Calculated properties

Ag17Cu3 (P1) / OFR2 (remark: doubtful) / D(E) averaged from about 0.4 eV below to about 0.4 eV above EF 0.249 states/eV per atom
MnFe2Ni(11-20) surface (R-3m, no. 166), 4.9 Å thick film / HISS / calculated E_gap 0.00 eV